Calculated properties

Compound	Space group	Case	Theory	E_vac − EF [eV]
LaCoAsN	P4/nmm	(100) surface, ending in LaCoAsN over LaCoAsN	r2SCAN meta-GGA	3.09